Calculated properties

| compound | space group | functional | result |
|---|---|---|---|
| orthorhombic BaCa<sub>5</sub>Sr<sub>3</sub>Mg<sub>3</sub> | Cmm2, no. 35 | PET-MAD-S 1.6 (machine-learned potential) | shear modulus (Hill average) 9.32 GPa; Young's modulus (Hill average) 23.52 GPa; highest zone-centre vibration of the computed cell 179.0 cm⁻¹; energy of mixing from Ba2SrMg and Ca2SrMg in the P4/mmm structure 7.450 meV/atom; Poisson's ratio (Hill average) 0.262; longitudinal speed of sound in a polycrystal 3.624 km/s |
| orthorhombic Sr<sub>2</sub>Ni<sub>2</sub>Si<sub>5</sub>Ge | Amm2, no. 38 | MACE-MPA-0 (machine-learned potential) | shear modulus (Hill average) 50.38 GPa; Young's modulus (Hill average) 128.0 GPa; highest zone-centre vibration of the computed cell 331.5 cm⁻¹; energy of mixing from SrNiSi3 and SrNiGe3 in the I4mm structure -1.335 meV/atom; Poisson's ratio (Hill average) 0.271; longitudinal speed of sound in a polycrystal 5.825 km/s |
| orthorhombic ZnBiI | Cmcm, no. 63 | PET-OMat-S+D3(BJ) (machine-learned potential) | shear modulus (Hill average) 13.82 GPa; Young's modulus (Hill average) 34.11 GPa; Poisson's ratio (Hill average) 0.234 |
| In2Ga3N5 | Imm2 | PET-MAD-S 1.6 (machine-learned potential) | shear modulus (Hill average) 82.16 GPa; Young's modulus (Hill average) 211.1 GPa; Poisson's ratio (Hill average) 0.285; Vickers hardness (empirical estimate) 12.41 GPa; longitudinal speed of sound in a polycrystal 6.467 km/s; transverse speed of sound in a polycrystal 3.547 km/s |